r²SCAN gives a Ga atom (neighbours O at 1.84, 1.84, 1.89, 1.98 and 2.15 Å; nearest metal Zn at 3.03 Å; 2.56 Å from the defect) at interstitial H (charge +1; as a hydroxyl; nearest metals Zn at 2.4 Å, Ga at 2.6 Å, Ga at 2.6 Å, In at 3.1 Å and Zn at 3.2 Å) in InGaZnO4 in a low-density amorphous state at 5.53 g/cm³ (remark: not checked against measurements; a learned potential made the glass; without the cell's charged background, about 0.2 eV higher per unit of positive charge; with the core hole its sign may differ) an initial-state contribution to the Ga 1s binding energy shift from the average over Ga atoms in the defect-free film of -0.16 eV and an initial-state Ga 1s core-level binding energy shift relative to the same atom in the defect-free structure of 0.48 eV.